Simulation summary

| Crystal | Space group | System | Functional | Remark | Result |
|---|---|---|---|---|---|
| initially bare anatase TiO2(001), after adsorbing 7.0 HBr per nm² | - | 1.28 nm² cell | r2SCAN+rVV10 | a rebuilt layer, which a real surface needn't reach; the starting surface has a lower form | mean Bader charge (added H bonded to 1 O) 0.62 e; mean H-O bond length (added H bonded to 1 O) 0.982 Å |
| In-Ga-Zn oxide (amorphous, 3:2:1 metal atomic ratio) | - | In atom (bonded to 5 O; to 6 O without the defect; 2.14 Å from the defect) at an O vacancy (charge 0; the missing O was bonded to 4 In; nearest metals In at 1.7 Å, In at 2.1 Å, In at 2.1 Å, In at 2.3 Å and Ga at 3.3 Å) | r²SCAN | such values missed their lab check, which had only other elements; a learned potential made the glass | quadrupole coupling C_Q of ¹¹⁵In 227 MHz; field-gradient asymmetry η 0.05 |
| Ge dangling bond backed by two Si and one Ge near the interface of SiO2 on relaxed Si0.5Ge0.5(001) | - | 0.5 Å into the Si0.5Ge0.5 from interface 2, total charge 0, reaction: Ge• + HCl → Ge-Cl + H | HISS | one path at one site in one model; a route with other bond changes is lower; the released atom ends up bonded, not free; not checked against measurements | energy of the transition state relative to the neutral dangling bond alone and HCl in the gas 1.57 eV |
| bare Cu2O(111) | - | C atom (bonded to 2 O and C) of intact adsorbed acetic acid, coverage 0.81 per nm² | PBEsol ΔSCF on r2SCAN+rVV10 geometries | its lab check passed, but had no case like this; another termination may be more stable; the surface is metastable, as it has a lower form; includes a rearrangement of the slab; less sure, as electrons probably drifted into a level that the hole pulls down | core-level C 1s binding energy (from the vacuum level of the adsorbate-free surface, calibrated to one measured line) 293.33 eV |
| Nb5B6 | Cmmm | (111) top surface, current along [10-1], single crystal with fully diffuse surfaces, with the a axis shorter than b | r2SCAN + a Boltzmann size-effect model | not checked against measurements; its bulk resistivity comes from a calculation that missed its lab check | thin-film resistivity at 295 K (5 nm thick) 23.0 μΩ cm; thin-film resistivity at 295 K (10 nm thick) 17.8 μΩ cm; thin-film resistivity at 295 K (20 nm thick) 15.0 μΩ cm |
| bare (-111) surface of monoclinic HfO2 | - | surface Hf atom (bonded to 6 O, and to Cl of the adsorbate; 1.3 Å below the adsorbate-free surface's top heavy atom; one of 4 alike) beside the adsorbed product of the step ZrCl4 → ZrCl3* + Cl*, coverage 0.76 per nm² | r2SCAN on r2SCAN+rVV10 geometries | the product may have lower forms | Bader charge of Hf (ground state) 2.62 e; Bader charge of Hf (with the core hole, counting its charge) 2.73 e; range of the initial-state Hf 4f7/2 shifts over the like atoms (highest less lowest) 0.36 eV |
| cubic Y2O3 | Ia-3 | interstitial H next to interstitial O, charge +1, C1 symmetry | r²SCAN | the structure may be metastable in r2SCAN | bond length H-O (at the defect) 0.987 Å; distance H···O (to the nearest acceptor that the defect's H faces) 1.91 Å; bond length O-O (at the defect) 1.478 Å; net spin moment 0 μB |
| amorphous InGaZnO4 | - | O atom (bonded to 1 In, 1 Ga and 1 Zn; 2.83 Å from the defect) at an O vacancy with one H 2.3 Å away (charge -1; as H on metal; the missing O was bonded to 3 In and 1 Ga; the metals nearest to the vacant site are In at 1.9 Å, In at 1.9 Å, Ga at 2.1 Å, In at 2.6 Å and Ga at 3.6 Å) | r²SCAN | not checked against measurements; a learned potential made the glass; it may ionize in a larger cell; metals trap two of the electrons, and in HSE06 such forms are almost never as stable as charge +1; without the cell's charged background, about 0.2 eV higher per unit of positive charge; with the core hole its sign may differ | initial-state O 1s binding-energy shift (relative to its element's mean in the defect-free film) -0.55 eV; initial-state O 1s binding-energy shift (relative to the same atom without the defect) 0.02 eV |
| anatase TiO2:Sb (I41/amd) with Sb_Ti on 3.12% of Ti sites, 9.1×10²⁰ cm⁻³ | - | periodic array of neutral dopants, at the undoped r2SCAN lattice, no spin-orbit coupling | TASK on r2SCAN geometries | the same calculation in HSE06 missed its lab check | optical effective mass (undoped host with as many electrons in rigid bands) 0.911 m_e; unscreened plasma energy (undoped host with as many electrons in rigid bands) 1.18 eV |
| α-cristobalite SiO2(101) with 4.9 single silanols per nm² | - | surface O atom (bonded to H and Si, and to Zr of the adsorbate; donating an H bond to O; 0.1 Å above the adsorbate-free surface's top heavy atom) beside the adsorbed product of the step O-Zr(NMe2)3* + O3 → O-Zr(NMe2)2(NMeCH2-OOOH)* (earlier: Zr(NMe2)4 binds at O-H and loses NMe2 as HNMe2), coverage 0.61 per nm² | PBEsol ΔSCF on r2SCAN+rVV10 geometries | its lab check passed, but had no case like this; the product may have lower forms | core-level O 1s binding energy (from the vacuum level of the adsorbate-free surface, calibrated to one measured line) 538.41 eV; core-level O 1s binding-energy shift (relative to the substrate's own line) 0.46 eV |
| indium mononitride (InN) | P63mc | wurtzite structure, in tension along [0001], other stresses relaxed | r²SCAN | - | true tensile stress (at 1% tensile strain) 1.84 GPa; true tensile stress (at 2.5% tensile strain) 4.66 GPa; true tensile stress (at 5% tensile strain) 9.62 GPa; true tensile stress (at 7.5% tensile strain) 14.5 GPa; true tensile stress (at 10% tensile strain) 18.9 GPa; true tensile stress (at 12.5% tensile strain) 22.6 GPa |
| H3PO4-assisted hydrolysis of the Si–N bond in the SiBN cluster model SiF3-NHBH2 in aqueous solution | - | 3 further explicit waters, etchant at 1 mol/L, associative path | ωB97M-V/C-PCM//B3LYP-D4 | this method missed its lab check | Gibbs energy of the fourth transition state relative to the separated reactants (Si-N breaks, 25 °C) 29.6 kJ/mol; Gibbs energy of the product complex relative to the separated reactants (25 °C) -18.1 kJ/mol |
| (V_O + 2H) defect near the interface of amorphous HfO2 with a MoS2 monolayer | - | 1.1 Å into the amorphous HfO2 from interface 1 | TASK | one site in one model; one charge is only metastable; the passivant doesn't stay bonded at the defect; the defect moves or rebonds away from this site; the same calculation in HSE06 missed its lab check | transition level above valence band of monolayer MoS2 (+4/+2) 1.99 eV |
| Ta5N6 | P63/mcm | V_Ta–O complex, the lowest of the inequivalent Ta sites, O next to 2 Ta and 4 N | r²SCAN | the real crystal is probably full of vacancies, unlike this ideal one | shortest O-Ta distance 1.89 Å; shortest O-N distance 2.34 Å; distance of O from the nearest ideal Ta site (a vacated one) 1.17 Å |
| dititanium nitride (Ti2N) | P42/mnm | He_i, another low site, He next to 4 Ti and 4 N, 1.93 Å from the nearest ideal Ti site | RPBE on rescaled r2SCAN geometries | not checked against measurements | relative energy (above r2SCAN's most stable site, which has He next to 4 Ti and 1 N; without zero-point energy) -0.03 eV |
| Li_i near the a-Al2O3/a-InGa3Zn2O8 interface | - | 0.6 Å into the amorphous Al2O3 from interface 2, bonded to 1 Al + 5 O at charge +1 | HISS | one site in one model; shallow levels aren't counted | stable charge across the gap of amorphous InGa3Zn2O8 1 e |
| 6-fold site of α-AlF3(01-12) | - | reaction Al(tfac)2* + F* → Al vacancy + AlF(tfac)2(g) (tfac = trifluoroacetylacetonate) at a top Al atom (originally bonded to 6 F), 1.92 nm² cell | RPBE//r2SCAN+rVV10 | not checked against measurements; a state may be metastable | desorption energy of the etch product 0.94 eV |
| HfSiO4 | I41/amd | La on Hf's site next to interstitial H, charge -1, spin 1/2, about C1 symmetry, nucleus: La with 8 O at 2.31 to 2.50 Å and 1 H at 2.62 Å, part of the defect, 2.62 Å from the atom with the most spin | HSE06 | this charge is never the stable one | net spin on the atom (in its Voronoi cell) -0.003 electrons; net p spin on the atom (in its PAW sphere) -0.001 electrons; net d spin on the atom (in its PAW sphere) -0.002 electrons |
| the reaction MoH2(EtCp)2* + O* → MoH2(cyclo[C(CH2CH2)CHCHCHCH])(EtCp)* + OH* on Mo(110) precovered with 9.1 O per nm² | - | 1.75 nm² cell | harmonic transition-state theory on RPBE//rev-vdW-DF2 | an adsorbate's ring lies on the surface, and has nearly left its metal; may be too fast, as any rise to the separated fragments isn't counted | log10 of the forward rate constant in s⁻¹ (200 °C, per site at unit coverages) -19.6; log10 of the forward rate constant in s⁻¹ (300 °C, per site at unit coverages) -14.3; log10 of the forward rate constant in s⁻¹ (400 °C, per site at unit coverages) -10.5 |
| single interstitial Mo atom in a-GeSe | - | mean over cells' lowest sites | HSE06 on r2SCAN geometries | not checked against measurements; a learned potential made the glass; charge or spin leaves the guest in some cells; an electronic state is unsure; inside a band | transition level above valence band (+6/+5) -0.44 eV |
| product complex of the gas-phase ligand exchange Ir(hfac)(CO)2 + Zn(C2H5)2 → Ir(C2H5)(CO)2 + Zn(C2H5)(hfac) | - | singlet; hfac: hexafluoroacetylacetonate | PBE0-D3(BJ)//ωB97X-D3(BJ) | not checked against measurements | enthalpy at 298 K relative to the separated reactants -58.4 kJ/mol |
| F interstitial in an amorphous Ga-Zn mixed oxide (Ga:Zn = 1:1 by moles of metal) | - | at a site where it rests at charge -1 as a fluoride ion, with F bonded to Zn at 1.94 Å, Zn at 1.99 Å, Fermi level at the conduction band minimum, against ½F2 | HSE06 (relaxed in HSE06) | a learned potential made the glass; not checked against measurements; one site in one model; includes a lasting rearrangement of the glass | formation energy (charge -1) -3.73 eV |
| O_i near the a-Al2O3/a-InGaZn4O7 interface | - | 0.3 Å into the amorphous Al2O3 from interface 2, bonded to 3 Al at charge 0, bonded to 3 Al at charge -2, Fermi level at the VBM of amorphous InGaZn4O7, against O2 molecules | r²SCAN | one site in one model; the defect moves or rebonds away from this site; not checked against measurements | formation energy (charge 0) 0.52 eV |
| diffusion of the pair of substitutional P and a vacancy on Al sites along the coincidence interface of Al3Sc(111) with O-terminated α-quartz SiO2(0001) | - | matched at 3:4 surface cells, rotated by 30°, SiO2 strained by 1.7% and 1.7% | PBEsol | the same calculation in r2SCAN missed its lab check; an idealized interface; a lower structure may exist | segregation energy from the same defect in bulk Al3Sc (negative if bound) -2.61 eV |
| ordered Hf0.5Zr0.5O2 | Pc | (Al_Zr + N_O) complex, polar orthorhombic phase, Hf and Zr in alternate (001) planes, charge +3, spin 1/2, on the O site with 1 Hf and 2 Zr at a mean 2.11 Å, about C1 symmetry, nucleus: Hf with 7 O at 2.10 to 2.25 Å, 3.17 Å from the atom with the most spin | HSE06 | the isotropic part lacks core polarization | isotropic ¹⁷⁷Hf hyperfine coupling a 12.6 MHz; axial ¹⁷⁷Hf hyperfine coupling b (A∥ = a + 2b) 1.27 MHz |
| amorphous oxide of In and Ga in the atomic ratio 3:1 | - | O atom (bonded to 1 In and 2 Ga at 1.83 to 2.17 Å), defect-free, quenched sample 6 | r²SCAN | such values missed their lab check; a learned potential made the glass | quadrupole coupling C_Q of ¹⁷O 4.66 MHz; field-gradient asymmetry η 0.87 |
| monoclinic zirconium(IV) oxide | - | (Sr_Zr + V_O) complex, in its lowest form at each charge | HSE06 | not checked against measurements | lowest principal value of the elastic dipole (positive if it expands the crystal) (charge 0) 8.2 eV; middle principal value of the elastic dipole (positive if it expands the crystal) (charge 0) 10.1 eV; highest principal value of the elastic dipole (positive if it expands the crystal) (charge 0) 15.4 eV |
| O interstitial in an amorphous Ga-Zn mixed oxide (Ga:Zn = 2:1 by moles of metal) | - | - | HSE06 (relaxed in HSE06) | a learned potential made the glass; not checked against measurements; it may sooner change its charge at most sites; a lower hop is often missed | standard deviation over sites of the lowest single-hop barrier (charge 0, the O-O bond passes to another pair of O) 0.24 eV |
| A-type lanthanum sesquioxide | - | (Ge_La + V_O) complex, charge 0, spin 1/2, on the O site with 4 La at a mean 2.39 Å, about Cs symmetry, nucleus: O with 1 Ge at 1.91 Å and 3 La at 2.49 to 2.64 Å, 1.91 Å from the atom with the most spin, mean of 2 alike | HSE06 | this charge is never the stable one | isotropic ¹⁷O hyperfine coupling a -4.43 MHz; axial ¹⁷O hyperfine coupling b (A∥ = a + 2b) -7.98 MHz; quadrupole coupling eQVzz/h of ¹⁷O -3.75 MHz; field-gradient asymmetry η 0.17; net spin on the atom (in its Voronoi cell) 0.049 electrons; net s spin on the atom (in its PAW sphere) 0.001 electrons |
| In-Ga-Zn oxide (amorphous, 1:1:2 metal atomic ratio) | - | O atom (bonded to 3 In and 1 Zn at 1.96 to 2.25 Å), defect-free, quenched sample 8 | HSE06 on r2SCAN geometries | such values missed their lab check; a learned potential made the glass; the sign means little, as η is near 1 | quadrupole coupling C_Q of ¹⁷O -1.43 MHz |
| O vacancy with 2 N in place of 2 O beside it near the interface of orthorhombic Hf0.5Zr0.5O2(100) on amorphous SiO2 | - | 0.3 Å into the orthorhombic Hf0.5Zr0.5O2 from interface 1 | HSE06 | one site in one model; the defect moves or rebonds away from this site | net spin moment (charge state +6) 0.00 μB |
| copper (Cu) | Fm-3m | random substitution of copper by silver, 12.0 per 100 lattice sites | r2SCAN on PBEsol geometries | - | density of states at the Fermi level 0.28 states/(eV atom) |